First-principles data

With r2SCAN+U, we obtain for inverse spinel NiGa2O4 (P4122) an elastic constant (C11) of 353 GPa, an elastic constant (C12) of 120 GPa, an elastic constant (C13) of 167 GPa, an elastic constant (C33) of 299 GPa, an elastic constant (C44) of 115 GPa and an elastic constant (C66) of 68.2 GPa.

With r²SCAN, we obtain for Y4ScAg3 (Pmmm) a field gradient Vzz (Sc) of -3.35 ×10²¹ V/m², a field gradient's asymmetry (Sc) of 0.96, a quadrupole coupling size (Sc) of 17.8 MHz and a highest NQR line (Sc) of 3.44 MHz.

With r²SCAN, we obtain for Pd2PtSn4 (R-3m) a volume of 21.2 Å³/atom.

Calculations on Ti4NbIr5 (P4/mmm) with r²SCAN yield a plasma frequency of 4.64 eV, a rms Fermi velocity of 4.18 ×10⁵ m/s, a resistivity times mean free path of 11.2 ×10⁻¹⁶ Ω m², a lowest plasma frequency of 3.71 eV, a highest plasma frequency of 5.04 eV and a resistivity times mean free path along best axis of 9.43 ×10⁻¹⁶ Ω m².

With r²SCAN, we obtain for V5Ir2Pt4 (Pbam) a states at the Fermi level per eV per atom of its element (V 3d) of 0.96, a states at the Fermi level per eV per atom of its element (Ir 5d) of 0.27 and a states at the Fermi level per eV per atom of its element (Pt 5d) of 0.24.

With HSE, we obtain for C16H28N10NiO10 (P-1) a computed least direct gap of 4.97 eV.

Calculations on CaYMn2O6 (Pmc21) with HSE yield a computed band gap of 0.00 eV.

Calculations on RaSbO2At (Cmcm) with r2SCAN+rVV10 yield an electrons per atom (filled shells, Sb 5s) of 1.5, a band centre from the valence band top (filled shells, Sb 5s) of -6.58 eV, an electrons per atom (filled shells, Sb 5p) of 1.6, a band centre from the valence band top (filled shells, Sb 5p) of -3.59 eV, an electrons per atom (filled shells, O 2p) of 5.1 and a band centre from the valence band top (filled shells, O 2p) of -3.16 eV.

With r²SCAN, we obtain for Ba2Sr3Sn4 (P21/c) a volume of 38.6 Å³/atom.

With HSE, we obtain for BaTaF7 (P21/c) a computed band gap of 6.78 eV.

With r²SCAN, we obtain for ZrTiAg4 (P4/mmm) a quadrupole coupling size (Ti) of 16.6 MHz and a highest NQR line (Ti) of 3.56 MHz.

With r²SCAN, we obtain for Sr4Cu3In (Pmm2) an interband ε2 (3 eV) of 4.7 and an interband ε2 (5 eV) of 2.7.

Calculations on PbSn2Se3 (P-3m1) with r2SCAN+rVV10 yield a sunlight absorbed by an opaque piece of 44 %, a daylight through a 10 nm film of 11 %, a width of hyperbolic range of 0.00 eV and a mean interband ε2 from 800 to 2500 nm of 14.

Calculations on CrMn3 (P-4m2) with r²SCAN yield a mean interband ε2 from 800 to 2500 nm of 32.

With HSE, we obtain for HoOCl (P4/nmm) (remark: 4f levels left out) a computed band gap of 6.58 eV.

Calculations on CsDyZnS3 (Cmcm) with r2SCAN+rVV10 yield a volume of 26.6 Å³/atom.